First-principles data

PBE run on Al2BInN4 (No. 156) finished: mean atomic volume = 10.8 Å^3/atom